Computed values

We ran PBEsol on B at the symmetric Σ9 (114)[1-10] tilt GB in Ir (fcc) (areal solute density 0.8 atoms/nm²) (remark: the same calculation in r2SCAN missed its lab check; a lower structure may exist) and found that its E_seg at the most stable site (reference: most stable site in bulk Ir, negative = bound) is -1.90 eV.